DFT results

Mn23C6 (space group Fm-3m) | r2SCAN (remark: doubtful: it includes the strain energy of another functional's geometry) | ΔE$_f$ 0.10 eV atom⁻¹
WSeTe (space group Pmmn) | optB86b-vdW (remark: doubtful: it includes the strain energy of another functional's geometry) | ΔE$_f$ -0.28 eV atom⁻¹
Ba$_2$GeO$_2$S$_2$ (space group P2$_1$/m, #11) | N12 (remark: doubtful: it includes the strain energy of another functional's geometry) | ΔE$_f$ -1.95 eV atom⁻¹
Ba$_2$La$_4$Sb$_3$O$_2$ (space group I4/mmm, #139) | MACE-MPA-0 (machine-learned potential) | ΔE$_f$ -1.80 eV atom⁻¹
Zr$_3$TiAu$_4$In$_8$ (space group I4/mmm, #139) | vdW-DF2 (remark: doubtful: it includes the strain energy of another functional's geometry) | ΔE$_f$ -0.04 eV atom⁻¹
In3Ga2AsSb4 (space group Imm2) | BEEF-vdW (remark: doubtful: it includes the strain energy of another functional's geometry) | ΔE$_f$ -0.12 eV atom⁻¹
Na$_2$TlPO$_4$ (space group I$\bar{4}$2m, #121) | r2SCAN | ΔE$_f$ -2.11 eV atom⁻¹
YScTi$_2$O$_7$ (space group C2, #5) | PBEsol | ΔE$_f$ -3.41 eV atom⁻¹
HAlTeO5 (space group C2/c) | HSE06 | ΔE$_f$ -1.54 eV atom⁻¹
WMo$_2$Se$_3$Te$_3$ (space group Cm, #8), 2D form, 1L | rev-vdW-DF2 | ΔE$_f$ -0.32 eV atom⁻¹
SrCaN$_4$ (space group C2, #5) | PET-MAD-S 1.6 (machine-learned potential) | ΔE$_f$ -0.66 eV atom⁻¹
Zr6Mo3W (space group Amm2) | HSE06 (remark: doubtful: it includes the strain energy of another functional's geometry) | ΔE$_f$ 0.15 eV atom⁻¹